First-principles data

Compound; Space group; Method; Result
orthorhombic KHg₂(SO₃)Cl₃; Cmc2₁, no. 36; r2SCAN+rVV10; "principal EFG component V_zz at the K site -2.20 ×10²¹ V/m²; EFG asymmetry parameter η at the K site 0.40; absolute value of eQV_zz/h at the potassium nucleus 3.21 MHz; maximum potassium nuclear quadrupole resonance (NQR) frequency 1.64 MHz; principal EFG component V_zz at the S site -2.06 ×10²¹ V/m²; EFG asymmetry parameter η at the S site 0.72"
α-NaMnO2; C2/m; r2SCAN+U; compression modulus 105 GPa
La2ScSi2; Immm; r²SCAN; "intraband plasma frequency 1.74 eV; rms band velocity at the Fermi level 2.48 ×10⁵ m/s; electrical resistivity times electron MFP 46.2 ×10⁻¹⁶ Ω m²; minimum plasma energy ħω_p 1.22 eV; ħω_p (max) 2.34 eV; resistivity scaling figure of merit ρλ for the best axis 30.9 ×10⁻¹⁶ Ω m²"
orthorhombic calcium indium silicide Ca₈In₂Si; Immm, no. 71; r²SCAN; silicon site moment -0.04 μ_B